| formula | space group | case | theory | remark | result |
|---|---|---|---|---|---|
| monoclinic K3AlO3 | C2/m, monoclinic | cadmium incorporated on the aluminum sublattice, 1/4 substitution | DFT-HSE06 | - | theoretical widest gap near the Fermi level 2.414 eV; theoretical gap between filled and empty levels 1.526 eV; net spin moment of the cell 1 μB; largest spin moment on one atom 0.474 μB |
| hexagonal scandium monoselenide | P-6m2, hexagonal | - | DFT-HSE06 | doubtful: it includes the strain energy of another functional's geometry | formation energy -1.68 eV per atom |